polar orthorhombic (Pca21) Hf₀.₅Zr₀.₅O₂ with Mg on 6.25% of the cation sites and compensating vacancies on 3.12% of the O sites (stress-free, one Hf₁₅Zr₁₅Mg₂O₆₂ SQS, most favourable unconstrained ferroelectric reversal path identified in a cell of 32 f.u.) was studied in HSE06 on r²SCAN+rVV10 geometries (remark: not checked against measurements), where its ΔE_sw (switching barrier) equals 23.3 meV per formula unit.